DFT results

Calculations on Ti(CH3CH(CH3)O)(CH3C(CH3)O) adsorbed on Si/Ti-terminated Ti5Si3(0001) with rev-vdW-DF2 (remark: this method missed its lab check; the program warned about an electronic state) yield a formation energy taking Ti(s), CH4(g), H2O(g) and H2(g) as the reference states of -0.22 eV.